Computed values

Sc–Os pair (neutral atoms, isolated), lowest state found, impact parameter b = 0, vs. Ecm; scalar-relativistic PBE0 (remark: not checked against measurements; lacks spin-orbit coupling, which matters here); distance of closest approach (at 1 eV): 1.593 Å; distance of closest approach (at 3 eV): 1.539 Å; distance of closest approach (at 10 eV): 1.426 Å; distance of closest approach (at 30 eV): 1.269 Å; distance of closest approach (at 100 eV): 1.051 Å
C–Pt pair (neutral atoms, isolated), lowest state found, impact parameter b = 0, vs. Ecm; scalar-relativistic r2SCAN (remark: not checked against measurements); distance of closest approach (at 300 eV): 0.651 Å; distance of closest approach (at 1000 eV): 0.4482 Å; distance of closest approach (at 3000 eV): 0.2986 Å
He–Na pair (neutral atoms, isolated), lowest state found, impact parameter b = 0, vs. Ecm; scalar-relativistic ωB97M-V (remark: not checked against measurements); distance of closest approach (at 1 eV): 1.590 Å; distance of closest approach (at 3 eV): 1.293 Å; distance of closest approach (at 10 eV): 1.008 Å; distance of closest approach (at 30 eV): 0.754 Å; distance of closest approach (at 100 eV): 0.4535 Å; distance of closest approach (at 300 eV): 0.2724 Å
Kr–Mo pair (neutral atoms, isolated), lowest state found, impact parameter b = 0, vs. Ecm; scalar-relativistic r2SCAN (remark: not checked against measurements); distance of closest approach (at 1000 eV): 0.640 Å; distance of closest approach (at 3000 eV): 0.4603 Å
K–Ba pair (neutral atoms, isolated), lowest state found, impact parameter b = 0, vs. Ecm; scalar-relativistic PBE0 (remark: not checked against measurements); distance of closest approach (at 1 eV): 2.843 Å; distance of closest approach (at 3 eV): 2.357 Å; distance of closest approach (at 10 eV): 1.922 Å; distance of closest approach (at 30 eV): 1.551 Å; distance of closest approach (at 100 eV): 1.180 Å; distance of closest approach (at 300 eV): 0.877 Å
Se–Sb pair (neutral atoms, isolated), lowest state found, impact parameter b = 0, vs. Ecm; scalar-relativistic LDA (remark: not checked against measurements); distance of closest approach (at 1 eV): 1.821 Å; distance of closest approach (at 3 eV): 1.761 Å; distance of closest approach (at 10 eV): 1.627 Å; distance of closest approach (at 30 eV): 1.426 Å; distance of closest approach (at 100 eV): 1.152 Å; distance of closest approach (at 300 eV): 0.910 Å
Ge–In pair (neutral atoms, isolated), lowest state found, impact parameter b = 0, vs. Ecm; scalar-relativistic MP2 (remark: not checked against measurements); distance of closest approach (at 1 eV): 1.953 Å; distance of closest approach (at 3 eV): 1.829 Å; distance of closest approach (at 10 eV): 1.619 Å; distance of closest approach (at 30 eV): 1.381 Å; distance of closest approach (at 100 eV): 1.117 Å; distance of closest approach (at 300 eV): 0.890 Å
C–Sb pair (neutral atoms, isolated), lowest state found, impact parameter b = 0, vs. Ecm; scalar-relativistic r2SCAN (remark: not checked against measurements); distance of closest approach (at 1000 eV): 0.4298 Å; distance of closest approach (at 3000 eV): 0.273 Å